Computed values

| Compound | Symmetry | Case | Theory | Work function φ [eV] | observed |
|---|---|---|---|---|---|
| monoclinic RhNb (110) surface | P2/m | - | r2SCAN | 4.35 | - |
| cubic GaTi$_{3}$H (221) surface | Pm-3m | - | r2SCAN | 3.94 | - |
| tetragonal Zr$_{2}$ScSb (221) surface | P4$_{2}$/mmc | - | PBEsol | 3.51 | - |
| orthorhombic Zn$_{2}$RhY (001) surface | Cmcm | - | r2SCAN | 4.07 | - |
| TiVC2 | R-3m | (10-14) surface | PBEsol | 4.17 | - |
| rhombohedral Hf$_{2}$B$_{3}$ (0001) surface | R-3m | - | r2SCAN+rVV10 | 4.90 | - |
| trigonal Al$_{2}$Co$_{3}$Fe (0001) surface | P-3m1 | - | r2SCAN | 4.23 | - |
| cubic GaNbCo$_{2}$ (110) surface | Fm-3m | - | r2SCAN+rVV10 | 4.52 | - |
| rhombohedral Ga$_{4}$La$_{3}$ (14-50) surface | R-3 | - | r2SCAN | 3.25 | - |
| LiPd3 | Pm-3m | (111) surface | r2SCAN | 4.64 | - |
| orthorhombic AuMg$_{2}$ (102) surface | Pnma | - | r2SCAN | 3.54 | - |
| Er2CoGa3 | P63/mmc | (10-11) surface | r2SCAN | 3.54 | - |
| orthorhombic Ti$_{2}$MgN$_{3}$ (102) surface | Pnma | - | r2SCAN | 2.81 | - |
| body-centered cubic magnesium (100) surface | - | - | r2SCAN | 3.45 | Mg (hcp, P63/mmc): work function 3.66 eV |
| orthorhombic Ir$_{3}$Fe$_{5}$ (111) surface | Cmmm | - | r2SCAN | 4.52 | - |
| hexagonal V$_{5}$Ge$_{3}$B (10-10) surface | P6$_{3}$/mcm | - | r2SCAN | 4.69 | - |
| cubic Co$_{6}$Sc$_{12}$Te (111) surface | Im-3 | - | r2SCAN | 3.57 | - |
| orthorhombic OsTaB (311) surface | Pmma | - | r2SCAN+rVV10 | 4.91 | - |
| tetragonal Nb$_{2}$ZrN (001) surface | P4/nmm | - | r2SCAN | 3.01 | - |
| orthorhombic Pt$_{2}$PdMg$_{8}$ (013) surface | Immm | - | r2SCAN | 3.38 | - |
| LaPd2Sb2 | P4/nmm | (100) surface | r2SCAN+rVV10 | 4.21 | - |
| tetragonal Al$_{2}$PdTc (221) surface | P4/mmm | - | r2SCAN | 4.29 | - |
| tetragonal Rh$_{2}$LiSi$_{2}$ (211) surface | P4/mbm | - | PBEsol | 4.47 | - |
| tetragonal Zr$_{4}$CN (110) surface | I4$_{1}$md | - | r2SCAN | 3.13 | - |
| orthorhombic BiSn$_{3}$Pr$_{2}$ (130) surface | Cmmm | - | r2SCAN | 4.20 | - |
| tetragonal Ga$_{3}$Ni$_{12}$Hf (112) surface | P4/mmm | - | r2SCAN | 4.48 | - |
| Ti4GeSi3 | P21/m | (014) surface | PBEsol | 4.43 | - |
| orthorhombic FeHf$_{3}$N (011) surface | Cmcm | - | r2SCAN | 3.81 | - |
| tetragonal BiSn$_{2}$Sr$_{5}$ (102) surface | I4/mcm | - | r2SCAN | 2.92 | - |
| rhombohedral ordered Ga$_{0.5}$Al$_{0.5}$O (0001) surface | R-3m | - | r2SCAN+rVV10 | 4.25 | - |
| orthorhombic Ni$_{2}$Zr$_{3}$Ge$_{3}$ (001) surface | Cmcm | spin-unpolarized | r2SCAN | 4.63 | - |
| cubic PtLaSi (110) surface | P2$_{1}$3 | - | r2SCAN | 2.66 | - |